DFT results

According to DFT (r2SCAN), a random fcc Cu0.917In0.083 alloy has an average Bader atomic charge of Cu of -0.03 e and an average Bader atomic charge of In of 0.37 e.
At the transition-state theory on optB88-vdW//r2SCAN+rVV10 level, the reaction Mo(CO)6 → Mo(CO)5* + CO at a full inhibitor layer of hexafluoroacetylacetone (enol) (bound by Hhfac + OH* → C5HO2F6* + H2O; 2.7 per nm²) on amorphous Al2O3 with 7.2 OH per 100 Å² of surface (1.11 nm² cell, gas at 10 Pa) (remark: not checked against measurements; from a constrained structure, not a true saddle; one patch of a glass that a learned potential made; the final products' energy is unknown; the slab has a lower form; with estimated vibrations) shows a log10 of the net rate per site in s⁻¹ at 150 °C, ignoring competing reactions of -77.0, a log10 of the net rate per site in s⁻¹ at 250 °C, ignoring competing reactions of -62.4 and a log10 of the net rate per site in s⁻¹ at 350 °C, ignoring competing reactions of -52.4.
According to transition-state theory on r2SCAN+rVV10, the reaction O-Si(SiCl3)Cl2* + H2O → O-Si(SiCl3)Cl(OH)* + HCl (co-reactant's ligand exchange; following O-H* + Si2Cl6 → O-Si(SiCl3)Cl2* + HCl; the grafted Si is bonded to one O of the surface; SiCl3 = trichlorosilyl) on α-cristobalite SiO2(101) surface with a single-silanol density of 4.9 nm⁻² (1.63 nm² cell) (remark: this method missed its lab check on barriers) has a lg(r/s⁻¹) per free surface site, gas → TS, 1 Torr, 100 °C of 2.5, a lg(r/s⁻¹) per free surface site, gas → TS, 1 Torr, 200 °C of 2.4, a lg(r/s⁻¹) per free surface site, gas → TS, 1 Torr, 300 °C of 2.4, a lg(r/s⁻¹) per free surface site, gas → TS, 1 Torr, 400 °C of 2.4, a log₁₀ of the first-order rate constant for reaction from the adsorbed state, in s⁻¹, at 100 °C of 4.9 and a log₁₀ of the first-order rate constant for reaction from the adsorbed state, in s⁻¹, at 200 °C of 6.5.
At the scalar-relativistic ωB97M-V level, the isolated neutral He–Cu diatomic system (lowest electronic state found, relative to the separate atoms) (remark: not checked against measurements) shows an E_int at R = 2 Å of 0.277 eV, an E_int at R = 2.2 Å of 0.180 eV, an E_int at R = 2.4 Å of 0.115 eV, an E_int at R = 2.6 Å of 0.071 eV and an E_int at R = 2.8 Å of 0.043 eV.
According to DFT (r2SCAN), the (10-13)[1-210] symmetric tilt grain boundary in AlB2-type TiB2 has a min. B-B interatomic distance, d_min of 1.73 angstrom, a nearest-neighbor B-Ti distance (shortest) of 2.25 angstrom and a min. Ti-Ti interatomic distance, d_min of 2.56 angstrom.
According to ωB97M-V//ωB97X-D3(BJ), gaseous SeCl(SH) (name: chloro(sulfanyl)selenium) has a weight of Se-centered 4p orbitals in the relaxed anion's excess-electron orbital of 63 %, a weight of S-centered 3p orbitals in the relaxed anion's excess-electron orbital of 20 %, a weight of Cl-centered 3p orbitals in the relaxed anion's excess-electron orbital of 14 % and a r_rms of the extra electron's orbital in the relaxed anion of 2.0 angstrom.
At the HSE06 on r2SCAN+rVV10 geometries level, monoclinic (P21/c) ZrO2 with Y on 3.12% of the cation sites and F on 1.56% of the anion sites (stress-free, one quasi-random Zr31YO63F cell) (remark: not checked against measurements) shows a HOMO energy relative to the polar Pca2_1 phase, anion-aligned of 0.00 eV and a CBM relative to the polar Pca21 phase's CBM, anion-aligned of -0.28 eV.
At the r2SCAN+rVV10 level, magnesium-doped HfO2, monoclinic P21/c polymorph, 6.25% cation-site substitution, 3.12% of O sites vacant as compensation (clamped to the polar phase's (001) plane at 0% biaxial strain, in its own lowest orientation, one quasi-random Hf30Mg2O62 cell) (remark: not checked against measurements) shows a shortest axis of the pseudocubic unit cell of 5.024 angstrom, an intermediate pseudocubic lattice parameter of 5.204 angstrom and a longest pseudocubic axis of 5.261 angstrom.
According to DFT (r2SCAN), a free-standing 0.62 nm thick (010) film of TiSi2 (Fddd) (with a the shortest axis and c the longest, 9 atomic layers, both faces Si-terminated and cut 0.72 Å above the next Ti layer, with 4.9 Cl atoms/nm² adsorbed in an ordered layer on the top face) (remark: this method missed its lab check on elements' work functions) has a mean work function φ (upper and lower surfaces) of 4.88 eV.
According to ωB97M-V//ωB97X-D3(BJ), the gas-phase dissociation Zr(MeCp)2Me(OMe)⁻ → Zr(MeCp)2(OMe) + CH3⁻ (remark: not checked against measurements; the ion is at best metastable) has a D(0 K) of 2.46 eV.
At the harmonic transition-state theory on r2SCAN+rVV10//rev-vdW-DF2 level, the reaction AlH(EtCp)* → AlH* + (EtCp)* on Al-terminated RuAl(100) (remark: the same calculation in rev-vdW-DF2 missed its lab check on barriers; DFT didn't follow the whole path) shows a log10 k_fwd (s⁻¹) at 200 °C of 6.2, a log10 k_fwd (s⁻¹) at 300 °C of 7.3, a log10 k_fwd (s⁻¹) at 400 °C of 8.1 and a lg(k_rev/s⁻¹) at 300 °C, site-normalised, unit coverages of 9.1.
According to RPBE, an isolated Cu adatom on Cu(100) with 0.25 ML of Co substituted into the surface layer (remark: the same calculation in r2SCAN+rVV10 missed its lab check on metal adatoms; the added element's arrangement is assumed) has an energy of adsorption from the free atom (negative for stable adsorption) of -2.583 eV.
At the transition-state theory on optB88-vdW//r2SCAN+rVV10 level, the reaction N-H* + Ru(tmm)(CO)3 → N-Ru(CO)3(tmm·H)* (Ru(tmm)(CO)3 = tricarbonyl(trimethylenemethane)ruthenium) at a full inhibitor layer of acetylacetone (enol) (bound by Hacac + NH2* → C5H7O2* + NH3; 3.4 per nm²), less one molecule per cell, on amorphous Si3N4 with 4.3 NH2 and 4.3 NH per nm² (1.16 nm² cell, gas at 10 Pa) (remark: not checked against measurements; its edge-sharing tetrahedra may be unusually reactive; one patch of a glass that a learned potential made; the slab has a lower form; with estimated vibrations) shows a base-10 logarithm of the unimolecular rate constant from the adsorbed state in s⁻¹ at 250 °C of -13.2.
According to hybrid DFT (HSE06), w-AlN:Y with Y at 50% of cation sites (stress-free, one quasi-random Al24Y24N48 cell) (remark: not checked against measurements) has a cell length a of 3.514 angstrom and a unit-cell edge c of 5.137 angstrom.
According to DD-RSH-CAM, interstitial H in polar orthorhombic ZrO2 (remark: a lower state may be missing; this method missed its lab check) has a transition level (+/−) above E_v of 4.65 eV and a transition level (+/−) below E_c of 1.81 eV.
At the optB88-vdW on rev-vdW-DF2 geometries level, an ordered monolayer of the phosphonic acid C10H6F17O3P (R-PO(OH)2 → RPO3H* + H*, R = 1H,1H,2H,2H-perfluorodecyl, H* on a surface anion) on bare (101)-oriented anatase TiO2 substrate (3.45 molecules per nm², 2 per cell) (remark: not checked against measurements) shows an average reaction energy per adsorbate (uncoated surface and gas as reference, negative = favourable) of -3.39 eV.
According to ωB97M-V with measured sublimation enthalpies, the reaction MoCl4(g) + 4/3 NH3(g) → Mo(s) + 2/3 N2(g) + 4 HCl(g) (remark: this method missed its lab check) has a reaction enthalpy at 298 K of 0.20 eV.
According to r2SCAN+rVV10//rev-vdW-DF2, the reaction cyclo[CH2CH2CH2CHCH2CH2CHCH]* → cod* + H* on Al/Ir-terminated IrAl(110) (cod: 1,5-cyclooctadiene) (remark: the same calculation in rev-vdW-DF2 missed its lab check; the barrier may be too low, as DFT didn't follow the whole path) has an energy barrier for the surface reaction from the adsorbed initial state of 0.52 eV.
According to DFT (r2SCAN), a Ga atom (bonded to 5 O; 3.58 Å from the defect) at an O vacancy holding two H (charge +2; as one H on metal and a hydroxyl; the missing O was bonded to 1 Ga and 3 Zn; nearest metals Zn at 1.8 Å, Zn at 1.9 Å, Zn at 2.1 Å, Ga at 2.4 Å and In at 3.4 Å) in amorphous In-Ga-Zn oxide (In:Ga:Zn = 1:2:1) (remark: such values missed their lab check; a learned potential made the glass) has a ⁷¹Ga quadrupole coupling C_Q (eQV_zz/h) of 11.5 MHz and an EFG tensor asymmetry of 0.80.
At the r2SCAN with half a core hole level, an O atom (of a hydroxyl; neighbours Zn at 2.02 Å (which has 5 O), Zn at 2.08 Å (4 O), In at 2.39 Å (6 O); H at 0.979 Å; 0.98 Å from the defect) at interstitial H (charge +1; as a hydroxyl; nearest metals Zn at 2.4 Å, Zn at 2.5 Å, Zn at 2.5 Å, In at 2.7 Å and Ga at 2.9 Å) in amorphous InGaZnO4 (1 eV broadening, energy scale calibrated to ZnO's measured peak) (remark: such values missed their lab check; a learned potential made the glass) shows an oxygen K-edge photoabsorption onset (defined by σ reaching 0.25 Mb) of 533.64 eV, a centroid energy of the O K-edge absorption spectrum between 528 and 548 eV of 539.98 eV, an O K-edge XAS peak position (1st of 2 peaks) of 535.4 eV and an O K-edge XAS peak position (peak 2 of 2) of 539.5 eV.
At the r2SCAN+rVV10 level, lone Mo atom on a substrate-free h-BN monolayer with a four-atom hole left by taking out one B and its three nearest neighbours (where it lands) (remark: this method missed its lab check) shows a distance from the sheet's mid-plane of 0.00 angstrom.
At the DFT (r2SCAN) level, a free-standing 1.06 nm diameter [100] nanowire of Ag (Fm-3m) (21 atoms per repeat) shows a density of states at the Fermi level of 0.292 states/(eV atom).
According to DFT (r2SCAN), Si at the Al Σ3 (112)[1-10] symmetric tilt GB (fcc) (one solute atom per 0.78 nm²) (remark: only its sign was checked against measurements) has a Δ(2γ_int) per solute atom in the Rice-Wang model, solute in the as-cleaved position (negative = embrittling) of 0.06 eV and a work of separation with solute minus that without, per area (solute not moved to another surface site after cleavage) of 0.01 J m⁻².
At the r2SCAN + a Boltzmann size-effect model level, body-centered tetragonal In ((110) top surface, current in that plane and perpendicular to [1-11], single crystal with fully diffuse surfaces) (remark: not checked against measurements) shows a ρ(295 K) of a square wire, w = h = 5 nm of 25.5 uOhm cm, a ρ(295 K) of a square wire, w = h = 10 nm of 17.3 uOhm cm and a ρ(295 K) of a square wire, w = h = 20 nm of 13.4 uOhm cm.
According to r2SCAN on r2SCAN+rVV10 geometries, a surface Ir atom (bonded to 9 Ir, and to C of the adsorbate; 0.1 Å above the adsorbate-free surface's top heavy atom) beside intact adsorbed CoCp(CO)2 on bare Ir(111) (coverage 0.98 per nm²) (remark: partly dissociated, with a bond stretched by over 18%; at best metastable, as a reacted form is lower) has an Ir Bader charge (ground state) of 0.03 e and a Bader charge on Ir in the core-hole state, including the charge of the hole of -0.13 e.
At the ωB97X-D3(BJ) level, the gas-phase silylation reaction Sn(CH3)4 + SiH4 → Sn(SiH3)(CH3)3 + CH4 shows an activation entropy at 298 K and 1 bar relative to the separated reactants on the singlet surface of -119.0 J/(mol K) and a zero-point vibrational energy contribution to the enthalpy of activation from separated reactants along the singlet path of -4.6 kJ mol⁻¹.
At the transition-state theory with Eckart tunneling on ωB97M-V//ωB97X-D3(BJ) level, the gas-phase ligand exchange PtCl2(CO)2 + SiH(CH3)3 → PtHCl(CO)2 + SiCl(CH3)3 (remark: not checked against measurements; a far lower saddle may exist) shows a log10 of the bimolecular rate constant in cm³/(molecule·s) at 100 °C (high-pressure limit) of -26.6, a log10 of the bimolecular rate constant in cm³/(molecule·s) at 200 °C (high-pressure limit) of -24.1, a log10 of the bimolecular rate constant in cm³/(molecule·s) at 300 °C (high-pressure limit) of -22.4 and a log10 of the bimolecular rate constant in cm³/(molecule·s) at 400 °C (high-pressure limit) of -21.3.
According to hybrid DFT (HSE06), a Mn atom occupying a Hf lattice site in monoclinic HfO2 (P2_1/c) (charge +2, spin 5/2, about C1 symmetry, nucleus: O with 1 Mn at 2.01 Å and 3 Hf at 2.21 to 2.58 Å, 2.01 Å from the atom with the most spin) has a smallest-magnitude principal value of the ¹⁷O hyperfine tensor of -2.11 MHz, an intermediate-magnitude principal value of the ¹⁷O hyperfine tensor of 2.33 MHz, an oxygen-17 hyperfine interaction tensor eigenvalue farthest from zero of -10.3 MHz and a core contribution to the ¹⁷O Fermi contact term of 2.30 MHz.
According to DD-PBE0, hydrogen interstitial (H_i) in amorphous In2O3 (180-atom sample no. 6, Fermi level at the conduction band minimum, against ½H2) (remark: a learned potential made the glass; not checked against measurements; includes a lasting rearrangement of the glass) has an E_form at the most stable site (OH beside 2 trapped e⁻, q = -1) of 0.28 eV.
At the r2SCAN+rVV10 level, the band of the Ru-O stretch of O bonded to Mo and Ru (one mode per cell) at the reacting site after the step MoO2Cl2 → MoOCl2* + O* on bare Ru(0001) (1.0 nm² cell) (remark: such values missed their lab check in r2SCAN+rVV10; the product may have lower forms) shows a harmonic frequency of 367 cm⁻¹.
According to rev-vdW-DF2, the reaction 3 MoCl5(g) + SiCl4(g) + 19/2 H2(g) → Mo3Si(s) + 19 HCl(g) (remark: this method missed its lab check, putting depositions too far uphill) has an electronic contribution to the reaction energy of 3.72 eV, a reaction free energy at 200 °C with each gas at 1 bar of -0.07 eV, a reaction free energy at 300 °C with each gas at 1 bar of -0.87 eV and a reaction free energy at 400 °C with each gas at 1 bar of -1.65 eV.
According to RPBE, the Nb vacancy on Si-terminated C40 NbSi2(10-11) (ideal cut) (remark: not checked against measurements; its lowest form is Si vacancy plus Nb vacancy plus Si adatom; may depend on the cell's size; may not be converged with the cell's size; uses lower magnetic states in which it wasn't relaxed; another, rearranged cut of this plane is lower; this ideal face wouldn't be stable in equilibrium) has an effective formation energy for the stoichiometric composition of the bulk at 300 °C, relative to that bulk of 0.23 eV.